Simulation summary

compound & symmetry & case & method & remark & result \\
\hline
CuZnF$_5$ & C2/c, no. 15 & point defect V$_{\mathrm{F}}$ (q = 0) (site 1 of 3), supercell size: 28 atoms & HSE12 & not the ground state & calculated occupied-unoccupied gap 0.000 eV; total spin moment per cell 5 μB; largest local spin magnetic moment μ$_{spin}$ 1.362 μB \\
CsGaS3 & P21/c & neutral Ga interstitial, 40-atom cell & GW (G0W0 from r2SCAN) & - & calculated occupied-unoccupied gap 1.859 eV \\
NaHgPbSb & F-43m, no. 216 & point defect Se$_{\mathrm{Sb}}$, 1 in every 8 substituted & OFR2 & - & calculated occupied-unoccupied gap 0.000 eV \\
Sr$_2$FeAs$_2$O$_6$ & C2/m, no. 12 & point defect V$_{\mathrm{O}}$ (q = 0) (3-fold site), supercell size: 33 atoms & HISS & - & calculated occupied-unoccupied gap 2.930 eV; total spin moment per cell 12 μB; largest local spin magnetic moment μ$_{spin}$ 3.556 μB \\
NiZrF$_6$ & R-3, no. 148 & point defect V$_{\mathrm{Ni}}$ (q = 0), supercell size: 32 atoms & HSE06 & - & calculated occupied-unoccupied gap 0.000 eV \\
Hf2TiPd4As4 & P1 & Sc substituting for Hf (15-fold site), 1 in 6 & HSE06 & - & calculated occupied-unoccupied gap 0.000 eV \\
ordered Ga$_{0.5}$Al$_{0.5}$As$_{0.5}$Sb$_{0.5}$ & P3m1, no. 156 & point defect V$_{\mathrm{Al}}$ (q = 0) (next to 3 As and 1 Sb), supercell size: 36 atoms & r2SCAN & - & calculated occupied-unoccupied gap 0.000 eV \\
YRhZn$_4$ & F-43m, no. 216 & point defect Hf$_{\mathrm{Y}}$, 1 in every 4 substituted & mBEEF & - & calculated occupied-unoccupied gap 0.000 eV \\
NaLa$_2$FeO$_6$ & R-3, no. 148 & point defect Ti$_{\mathrm{La}}$, 1 in every 6 substituted & DD-r2SCANH & - & calculated occupied-unoccupied gap 1.741 eV; total spin moment per cell 8 μB; largest local spin magnetic moment μ$_{spin}$ 2.713 μB \\
Sc$_4$C$_3$ & I-43d, no. 220 & point defect Se$_{\mathrm{C}}$, 1 in every 12 substituted & PBEsol & - & calculated occupied-unoccupied gap 0.000 eV \\
HfPdSi & Pnma & Ni substituting for Pd, 12.5% Ni & HSE06 & - & calculated occupied-unoccupied gap 0.000 eV \\
HfSnS2Se2 & P3m1 & Sb substituting for Sn (next to 6 Se), 1 in 8 & rev-vdW-DF2 & doubtful: the moment doesn't fit the electron count, so bands are partly filled on this k-mesh & calculated occupied-unoccupied gap 0.000 eV \\
ordered In$_{0.5}$Ga$_{0.5}$P$_{0.75}$As$_{0.25}$ & Cm, no. 8 & point defect Pb$_{\mathrm{In}}$ (next to 4 P), 1 in every 8 substituted & PBEsol & - & calculated occupied-unoccupied gap 0.000 eV \\
3R-InSe & - & point defect Au$_{\mathrm{In}}$ (site 2 of 2), doped with 12.5% gold & HSE06 & - & calculated occupied-unoccupied gap 0.485 eV \\
Zn$_2$SiO$_4$-II & - & point defect Pt$_{\mathrm{Zn}}$, 1 in every 8 substituted & PBEsol & - & calculated occupied-unoccupied gap 0.278 eV \\
LaSe2 & Pma2 & Cl substituting for Se (site 1 of 4), 1 in 16 & SOGGA & - & calculated occupied-unoccupied gap 0.000 eV \\
ordered Ga$_{0.625}$Al$_{0.375}$As$_{0.5}$Sb$_{0.5}$ & Cm, no. 8 & - & optPBE-vdW & - & calculated occupied-unoccupied gap 0.030 eV \\
ordered In$_{0.75}$Ga$_{0.25}$As & Amm2, no. 38 & point defect S$_{\mathrm{As}}$ (site 4 of 5), 1 in every 16 substituted & LDA & - & calculated occupied-unoccupied gap 0.000 eV \\
In$_5$Al$_2$As$_7$ & P1, no. 1 & point defect In$_{\mathrm{As}}$ (q = 0) (site 6 of 7), supercell size: 28 atoms & HSE06 & - & calculated occupied-unoccupied gap 0.000 eV; largest local spin magnetic moment μ$_{spin}$ 0.000 μB \\
InGa$_4$BP$_6$ & P1, no. 1 & point defect V$_{\mathrm{P}}$ (q = 0) (site 4 of 6), supercell size: 24 atoms & EV93 & - & calculated occupied-unoccupied gap 0.000 eV \\
ordered GaP$_{0.5}$As$_{0.25}$Sb$_{0.25}$ & Pm, no. 6 & point defect Ga$_{\mathrm{P}}$ (q = 0) (site 1 of 2), supercell size: 32 atoms & r2SCAN & - & calculated occupied-unoccupied gap 0.000 eV \\
Co2MoSi3 & R3m & Sb substituting for Si (site 1 of 3), 1 in 12 & PBEsol & - & calculated occupied-unoccupied gap 0.000 eV \\
Ta$_3$Al$_2$C & P4$_1$32, no. 213 & point defect Ni$_{\mathrm{Al}}$, 1 in every 16 substituted & r2SCAN+rVV10 & - & calculated occupied-unoccupied gap 0.000 eV \\
karrooite (MgTi2O5) & Cmcm & Ca substituting for Ti, 1 in 12 & HSE06 & - & calculated occupied-unoccupied gap 0.140 eV; total spin moment per cell 0.000 μB; largest local spin magnetic moment μ$_{spin}$ 0.435 μB \\